With r²SCAN with HSE06 band edges, we obtain for interstitial O in SrZnO2 (space group Pnma) a (2-/0) thermodynamic transition level above the valence band edge of 2.47 eV and a (2-/0) thermodynamic transition level below the conduction band edge of 1.38 eV.
With r²SCAN+rVV10, we obtain for monoclinic PtIrS4 (platinum iridium sulfide) (space group C2/m, No. 12) a layer exfoliation energy of 41.1 meV/Å², a layer exfoliation energy (ΔE_exf) of 149 meV atom⁻¹, an exfoliation energy relative to a lower-energy bulk stacking of 41.9 meV/Å², a density of states D(E_F) of the free-standing layer of 0.52 per eV per atom and a work function of the layer of 6.24 eV.